tetragonal Zn₂GaAsN₄ (I4̄, tetragonal) was studied in HSE06 hybrid DFT, where its complexity factor of the electrons in HSE06 equals 1, its electron mass in HSE06, in the lightest direction equals 0.22 mₑ, its electron mass in HSE06, in the heaviest direction equals 0.23 mₑ, its least vertical distance from the electrons' band to the next, near its edge, in HSE06 equals 1.44 eV, its assured complexity factor of the electrons in HSE06 equals 1 and its assured density-of-states mass of the electrons in HSE06 equals 0.22 mₑ.
rhombohedral ordered Hg₀.₂Cd₀.₈S (R3m, rhombohedral) was studied in optB86b-vdW, where its calculated least direct gap equals 0.49 eV.